Computed values

Formula	System	Functional	Remark	s-projected atomic spin population (PAW sphere) [electrons]	Atomic p spin population (PAW sphere) [electrons]
a-InGaZnO₄ (cooling rate 3 K/ps)	O atom (neighbours Zn at 1.92 Å (which has 4 O), In at 2.06 Å (6 O), In at 2.16 Å (6 O); 2.36 Å from the defect) at interstitial H (charge 0; as H on metal; nearest metals Zn at 1.7 Å, Ga at 2.1 Å, Ga at 2.6 Å, In at 2.9 Å and In at 3.3 Å)	HSE06 on r²SCAN geometries	a learned potential made the glass; the structure isn't a minimum in HSE06; this form is never the stable one in HSE06	0.006	0.133